Formula, Symmetry, System, Functional, Remark, Result
isolated Y⁰–W⁰ atom pair, -, "lowest electronic state found, spin-unrestricted", scalar-relativistic r2SCAN, -, total spin squared ⟨S²⟩ at an interatomic distance of 0.35 Å 3.78; total spin squared ⟨S²⟩ at an interatomic distance of 0.4 Å 0.76; total spin squared ⟨S²⟩ at an interatomic distance of 0.45 Å 0.75; total spin squared ⟨S²⟩ at an interatomic distance of 0.5 Å 0.76; total spin squared ⟨S²⟩ at an interatomic distance of 0.6 Å 0.76; total spin squared ⟨S²⟩ at an interatomic distance of 0.7 Å 0.75
"Zn and Si co-doped wurtzite GaN (25% and 25% of cation sites, respectively)", -, "stress-free, one quasi-random Ga24Zn12Si12N48 cell", r2SCAN+rVV10, -, ECN of N 3.5; average bond length lav of N 1.880 Å
amorphous In2O3, -, "O atom (neighbours In at 2.04 Å (which has 3 O), In at 2.10 Å (5 O), In at 2.27 Å (5 O); 3.08 Å from the defect) at an O vacancy (charge +1; the missing O was bonded to 4 In; nearest metals In at 1.9 Å, In at 2.2 Å, In at 2.2 Å, In at 2.7 Å and In at 4.0 Å)", HSE06 on r2SCAN geometries, not checked against measurements; a learned potential made the glass; it may ionize in a larger cell; this form is never the stable one in HSE06, A_iso(¹⁷O) -39.7 MHz; smallest-magnitude principal value of the ¹⁷O hyperfine tensor -29.2 MHz; ¹⁷O HFC tensor principal value of intermediate magnitude -29.6 MHz; ¹⁷O HFC tensor principal value of greatest magnitude -60.3 MHz
"polar orthorhombic (Pca21) HfO2 with Sr on 6.25% of the cation sites and compensating vacancies on 3.12% of the O sites, with the dopants filling adjacent cation planes in turn, normal to the polar phase's b axis", -, "stress-free, Hf30Sr2O62 cell, uniform polarization reversal with oxygen crossing the cation planes, through Pbcm", DFT-r2SCAN, not checked against measurements, "transition-state energy for polarization switching, relative to the initial polar state 209.5 meV per formula unit; reaction energy of polarization switching, E_final − E_initial, without dopant rearrangement -0.1 meV per formula unit; ½ΔP on switching, c-axis component 66.1 μC cm⁻²"
elementary step SiH₃Cl* + * → SiH₂Cl* + H* on CoSi₂(111) with Si termination, -, -, r2SCAN+rVV10//rev-vdW-DF2, not checked against measurements, "reaction energy E_rxn, non-interacting separate adsorbates -1.31 eV"
oxygen vacancy near the a-SiO₂/a-InGaZnO₄ interface, -, "1.2 Å into the amorphous InGaZnO4 from interface 2, total charge +1, reaction: H in the O vacancy → the vacancy + H on a nearby anion", HISS + transition-state theory with a kT/h prefactor, one path at one site in one model; the products have a lower arrangement; not checked against measurements, "log10 of the backward rate constant in s⁻¹, including ZPE correction, at 125 °C 3.7; log10 of the backward rate constant in s⁻¹, including ZPE correction, at 400 °C 7.7"
interstitial H in amorphous In-Ga-Zn oxide (In:Ga:Zn = 3:2:1), -, mean over samples, DFT-HSE06, a learned potential made the glass; not checked against measurements; the RPA puts such levels lower in energy, conduction band minimum minus the (+1/-1) transition level from the lowest formation energy over sites in each charge state (only the hydride included for -1) -0.97 eV
"GaN(10-10), with one F on each top Ga and one H on each top N", -, "etch step *GaF + *N + HF(g) + H2O(g) → *GaF-F + *N-H + H2O(g) (HF splitting its H-F bond over GaF and N, with H2O as the proton's relay), 0.99 nm² cell", RPBE//r2SCAN+rVV10, not checked against measurements, activation barrier relative to the adsorbed state 3.00 eV; transition-state energy relative to the separated reactants 2.43 eV; energy barrier of the back reaction from the adsorbed products 0.23 eV
Si dangling bond (backed by two N and one O) with added F near the interface of Si4O5N2 on Si(001), -, 4.1 Å into the amorphous Si4O5N2 from interface 1, DFT-r2SCAN, "one site in one model; the site was built around H, so may be tight; a lower structure may be missing; not checked against measurements", binding energy (positive if bound) relative to interstitial F 4.7 Å into the amorphous Si4O5N2 (Fermi level at the VBM of Si) 2.09 eV; binding energy (positive if bound) relative to interstitial F 4.7 Å into the amorphous Si4O5N2 (Fermi level at mid-gap of Si) 1.71 eV; binding energy (positive if bound) relative to interstitial F 4.7 Å into the amorphous Si4O5N2 (Fermi level at the CBM of Si) 1.33 eV
chlorine on the Sc sublattice at the Σ5 (310)[001] symmetric tilt grain boundary in L1₂-ordered Al₃Sc, -, 1.89 solute atoms per nm², LAK + Landauer transport, the same calculation in r2SCAN missed its lab check on pure metals' clean boundaries; may not be converged, segregation-induced change in GB specific resistance 0.49 fΩ m²; AR 2.29 fΩ m²; mean reflection coefficient for electrons 57.0 %; G/A (Landauer) 0.2483 ×10¹⁵ S/m²
"4.5×10²⁰ cm⁻³ Ge-doped SiC (polytype 3C, F-43m, C-site dopant fraction 0.926%)", -, "periodic array of neutral dopants, at the undoped r2SCAN lattice, no spin-orbit coupling", TASK on r2SCAN geometries, not checked against measurements; the valence band edge is ill-defined, "theoretical centre of gravity of the impurity band in the band gap above the top of the valence band 0.24 eV; theoretical lower edge of the in-gap impurity band relative to the VBM 0.16 eV; theoretical maximum energy of the in-gap impurity band (IB), referenced to Ev 0.33 eV; occupancy of the in-gap impurity band 100 %; weight of the in-gap impurity states on the Ge site 23 %; projection of the in-gap impurity band onto the atoms adjacent to Ge 15 %"
Ir, Fm-3m, "N-O pair (interstitial N and O off-centre on a vacant Ir site), 108-site supercell, 2.27 Å apart, sharing no host neighbours, N beside 3 Ir, O beside 3 Ir", DFT-r2SCAN, "not checked against measurements; may include binding to the vacancy beside O; the interaction reaches far, so further shells and periodic images may matter", binding energy Eb (positive values indicate an attractive interaction) 0.783 eV